Be9O10Sr in R3, #146 / r2SCAN / volume: 9 A^3/atom
Ba3BiO3Br3 in Pnma / r²SCAN+rVV10 / crystal density: 5.56 g/cm³ / energy relative to competing phases: 9 meV per atom / cohesive energy per atom: 4.71 eV atom⁻¹